Calculated properties

At the r2SCAN meta-GGA level, Cs2TlF5 (P4/mmm) shows a D_calc of 4.81 g cm⁻³, an E_hull (compound itself excluded from the hull) of 30 meV atom⁻¹ and a cohesive energy of 3.53 eV/atom.
At the PBEsol+U+V level, rhombohedral VFeO3 (R-3, no. 148) (element: V) shows an average linear-response Hubbard U of 6.23 eV, a mean linear-response V (metal–ligand) of 1.19 eV and a fraction of d character at the top of the valence band in PBEsol+U+V of 49 %.
At the HSEsol level, orthorhombic SrRaI4 (Pmn21, no. 31) shows an average volume per atom of 41 Å³/atom.
According to HSE06 hybrid DFT, zinc-blende BeS (F-43m) has a calculated bandgap of 4.1 eV. Experiment gives it a band gap of 5.5 eV.
According to r2SCAN meta-GGA, orthorhombic AuK2Sb (Cmcm, no. 63) has a D_calc of 4.86 g cm⁻³, an E_hull (compound itself excluded from the hull) of -42 meV atom⁻¹ and a cohesive energy of 2.54 eV/atom.
According to r2SCAN meta-GGA, tetragonal Al2Cr (I4/mmm, no. 139) (without spin polarization) has a D_calc of 4.31 g cm⁻³, a cohesive energy of 3.46 eV/atom and a DOS at E_F of 1.23 per eV per atom.
At the DFT (PBE) level, wurtzite-stannite CZGS shows a D_calc of 4.27 g cm⁻³, an E_hull (compound itself excluded from the hull) of 4 meV atom⁻¹ and a cohesive energy of 3.47 eV/atom. Experimentally, it has a density of 4.35 g/cm³ (orthorhombic).
At the DFT (PBE) level, hexagonal TaBe3N3 (P-6m2, no. 187) shows an average volume per atom of 8 Å³/atom.